A neutral In vacancy defect (site 2 of 3) in In-Al compound In₅Al (space group Cmmm) (36-atom cell, In-rich) was studied in r²SCAN (remark: doubtful: the cells may differ in a second way, such as a distortion that only some of them made, so their differences needn't come from the stated change), where its ΔEf equals -0.12 eV.
Within HISS, a neutral Cu vacancy defect in Li₅CuO₄ (lithium copper oxide) (space group C2/m) (40-atom cell) is found to have a calculated HOMO-LUMO gap of 1.343 eV, a net spin magnetisation per cell of 3 μB and a maximum local spin moment of 0.669 μB.
Within r²SCAN+SOC, Y-site Mn in Y₃ScO₆ (yttrium scandium oxide) (space group R3̄) (16.7% Mn) is found to have a net spin magnetisation per cell of 3.999 μB, a maximum local spin moment of 3.720 μB and a maximum on-site orbital magnetic moment (absolute value) of 0.016 μB.
a (010)-oriented BiSb₃Se₆ surface (space group P2₁/m) (8.0 Å film) was studied in r²SCAN+SOC (remark: doubtful: it includes the strain energy of another functional's geometry), where its surface energy per unit area equals 0.15 J/m².
a (110)-oriented Sc₃BC₃ surface (space group P4/mmm) (11.7 Å film) was studied in vdW-DF2, where its D(E) averaged from about 0.2 eV below to about 0.2 eV above EF equals 0.230 states/eV per atom.
The (110) surface of Nb-Ru-Rh-Al compound NbRu₂RhAl₂ (space group P4mm) (6.5 Å film) was studied in r²SCAN+SOC, where its work function φ equals 4.68 eV.
Ca-site K in ilmenite-type calcium metastannate (1 in 6) was studied in r²SCAN, where its a equals 5.518 angstrom, its c lattice constant equals 15.60 angstrom, its doped-site bond distance d_avg, averaged over the 6 nearest neighbours equals 2.633 angstrom and its relative change in mean atomic volume equals 2.562 %.
Within HSE06, Cs-site Sr (next to 1 Bi, 4 Cs, 3 Rb and 3 Sb) in Cs₄Rb₂SbBi (space group P6̄m2) (1 in 16) is found to have a calculated largest eigenvalue gap in the neighborhood of the Fermi level of 0.263 eV and a calculated HOMO-LUMO gap of 0.000 eV.
Within HSE06, Li substituting for Zn in Pt2PdZn4 (space group I4/mmm) (1 in 16) is found to have a D(E) averaged from about 0.4 eV below to about 0.4 eV above EF of 0.213 states/eV per atom.
Within HSE06, a (010)-oriented MgPb₄S₄Se surface (space group C2/m) (8.2 Å film) is found to have an average nearest-neighbor distance ⟨dNN⟩ of 2.618 angstrom, a distance between the top and bottom atomic planes of the slab of 6.605 angstrom and a shortest interatomic contact of 2.466 angstrom.
The (001) surface of Au8InSn2 (space group C2/m) (19.3 Å film) was studied in vdW-DF (remark: doubtful: the cells may differ in a second way, such as a distortion that only some of them made, so their differences needn't come from the stated change), where its work function φ equals 4.50 eV.
Within HSE06, Si-site Al in FeCoSi (iron cobalt silicide) (space group Pnma) (1 in 8) is found to have a D(E) averaged from about 0.4 eV below to about 0.4 eV above EF of 0.239 states/eV per atom, a spin polarization near EF of -16.01 %, a net spin magnetisation per cell of 33.06 μB and a maximum local spin moment of 3.057 μB.